r²SCAN predicts that monoclinic VMo2Pd8 (space group C2/m) has a g(EF) of 0.79 per eV per atom. r²SCAN gives tetragonal La3V2N6 (space group I4/mmm) an ε2^inter(3 eV) of 10 and an ε2^inter(5 eV) of 7.2.